{"formula": "Ag3CuS2", "sg": "I41/amd", "xc": "r2SCAN", "shortest Cu–S distance [Å]": 2.16, "shortest Ag–S distance [Å]": 2.57}
{"formula": "orthorhombic Sc4CaO6", "sg": "No. 63", "xc": "r2SCAN", "shortest Sc–O distance [Å]": 2.02, "shortest Ca–O distance [Å]": 2.29}
{"formula": "tetragonal HfScSb", "sg": "No. 129", "xc": "r2SCAN", "shortest Sc–Sb distance [Å]": 2.95, "Hf–Hf nearest-neighbor distance [Å]": 2.97}
{"formula": "Tl2CeU2Se6", "sg": "C2/m", "xc": "r²SCAN+rVV10", "shortest U–Se distance [Å]": 2.88, "shortest Ce–Se distance [Å]": 2.98, "shortest Tl–Se distance [Å]": 3.28}
{"formula": "tetragonal AlNi6Mn", "sg": "No. 123", "xc": "r2SCAN", "Ni–Ni nearest-neighbor distance [Å]": 2.49, "shortest Mn–Ni distance [Å]": 2.50, "shortest Ni–Al distance [Å]": 2.50}
{"formula": "hexagonal Ga3Sc10As3", "sg": "No. 189", "xc": "r2SCAN", "shortest Sc–As distance [Å]": 2.72, "shortest Sc–Ga distance [Å]": 2.73}
{"formula": "Nb2W4Si5", "sg": "Ibam", "xc": "r2SCAN", "Si–Si nearest-neighbor distance [Å]": 2.41, "shortest W–Si distance [Å]": 2.41, "shortest Nb–Si distance [Å]": 2.66}
{"formula": "Zr3Zn4Al2", "sg": "C2/m", "xc": "r2SCAN", "Zn–Zn nearest-neighbor distance [Å]": 2.46, "shortest Zn–Al distance [Å]": 2.50, "shortest Zr–Zn distance [Å]": 2.92}
{"formula": "orthorhombic RuGd3", "sg": "No. 62", "xc": "r2SCAN", "shortest Gd–Ru distance [Å]": 2.72}
{"formula": "orthorhombic Ti2Sr3O6", "sg": "No. 71", "xc": "r²SCAN+U", "shortest Ti–O distance [Å]": 1.95, "shortest Sr–O distance [Å]": 2.45}
{"formula": "Na3PrAc2Te6", "sg": "C2/m", "xc": "r²SCAN+rVV10", "shortest Pr–Te distance [Å]": 3.22, "shortest Na–Te distance [Å]": 3.24, "shortest Ac–Te distance [Å]": 3.30}
{"formula": "CsRbSiTe2S", "sg": "C2/m", "xc": "r²SCAN+rVV10", "shortest Si–S distance [Å]": 2.20, "shortest Si–Te distance [Å]": 2.46, "shortest Rb–Te distance [Å]": 3.66, "shortest Cs–S distance [Å]": 3.69}
{"formula": "K10SrSi12", "sg": "I-43m", "xc": "r2SCAN", "Si–Si nearest-neighbor distance [Å]": 2.51, "shortest Sr–Si distance [Å]": 2.99, "shortest K–Si distance [Å]": 3.40}
{"formula": "tetragonal AlIr4Ca2Ge3", "sg": "No. 115", "xc": "r2SCAN", "shortest Ir–Ge distance [Å]": 2.47, "shortest Ir–Al distance [Å]": 2.50, "shortest Ca–Ge distance [Å]": 3.17}
{"formula": "hexagonal Sn3IrMg3", "sg": "No. 194", "xc": "r2SCAN", "shortest Ir–Sn distance [Å]": 2.75, "shortest Mg–Ir distance [Å]": 2.78}
{"formula": "HfAu4Zn5", "sg": "P4/mmm", "xc": "r2SCAN", "shortest Au–Zn distance [Å]": 2.69, "shortest Hf–Zn distance [Å]": 2.89}
{"formula": "monoclinic C14H10MnN6O4", "sg": "No. 9", "xc": "r²SCAN+rVV10", "shortest N–H distance [Å]": 1.04, "shortest C–H distance [Å]": 1.08, "shortest C–O distance [Å]": 1.24, "N–N nearest-neighbor distance [Å]": 1.31, "shortest C–N distance [Å]": 1.36, "shortest Mn–N distance [Å]": 2.18}
{"formula": "rhombohedral Ag2CaSrBr6", "sg": "No. 146", "xc": "r²SCAN+rVV10", "shortest Ag–Br distance [Å]": 2.82, "shortest Ca–Br distance [Å]": 2.88, "shortest Sr–Br distance [Å]": 3.01}
{"formula": "orthorhombic Ni4DySi", "sg": "No. 65", "xc": "r2SCAN", "shortest Ni–Si distance [Å]": 2.34, "shortest Dy–Ni distance [Å]": 2.76}
{"formula": "hexagonal Rh6MgSiP3", "sg": "No. 187", "xc": "r2SCAN", "shortest Rh–P distance [Å]": 2.31, "shortest Rh–Si distance [Å]": 2.48, "shortest Mg–P distance [Å]": 2.89}
{"formula": "tetragonal Fe4MgGe6", "sg": "No. 121", "xc": "r2SCAN", "shortest Fe–Ge distance [Å]": 2.32, "shortest Mg–Fe distance [Å]": 2.99}
{"formula": "LaIrIn2Bi", "sg": "P4/mmm", "xc": "r²SCAN+rVV10", "shortest Ir–In distance [Å]": 2.57, "shortest La–Ir distance [Å]": 2.72, "shortest La–Bi distance [Å]": 3.63}
{"formula": "KAgB2Cl8", "sg": "R-3", "xc": "r2SCAN", "shortest B–Cl distance [Å]": 1.85, "shortest Ag–Cl distance [Å]": 2.79, "shortest K–Cl distance [Å]": 3.45}
{"formula": "triclinic PdGe12Si16P3", "sg": "No. 1", "xc": "r2SCAN", "shortest Ge–Si distance [Å]": 2.36}